We ran PBE on BaSn2P2 [R-3m] and found that its calculated electronic band gap is 0.00 eV.
We ran r2SCAN on tetragonal BaAgSF [P4/nmm] and found that its density is 5.83 g/cm³, its E_hull (compound itself excluded from the hull) is -36 meV per atom and its cohesive energy Ec is 4.46 eV atom⁻¹.
We ran r2SCAN on zinc-blende AlP [F-43m] (no spin) and found that its mean atomic volume is 20.6 Å³/atom.
We ran r2SCAN on Gd2CuBi2 [P63mc] and found that its shear modulus is 32 GPa and its Young's modulus (Y) is 82 GPa.
We ran r2SCAN on trigonal intermetallic LuMg3 [P3m1] and found that its E_f is -0.03 eV atom⁻¹.
When Li2PdPt2O7 [C2/m] is calculated with r2SCAN, the mean atomic volume is 11.1 Å³/atom.
We ran r2SCAN on LiRhSi2O6 [C2/c] and found that its E_f is -2.37 eV atom⁻¹.
When rhombohedral intermetallic Fe4Ni [R-3m] is calculated with r2SCAN, the density is 8.04 g/cm³, the E_hull (compound itself excluded from the hull) is 22 meV per atom, the cohesive energy Ec is 4.70 eV atom⁻¹ and the total DOS at the Fermi energy is 0.60 per eV per atom.
We ran PBE on cubic GaMo4S8 and found that its magnetic moment is 0.08 μB/atom.
We ran r2SCAN on Ti3ReCu [I4mm] and found that its magnetic moment is 0.04 μB/atom.
When orthorhombic potassium mercury telluride (K2HgTe2) [Ibam] is calculated with r2SCAN+rVV10, the density is 4.72 g/cm³ and the cohesive energy Ec is 2.40 eV atom⁻¹.
When cubic intermetallic Mg7Ag [Im-3m] is calculated with PBE, the mean atomic volume is 21.6 Å³/atom.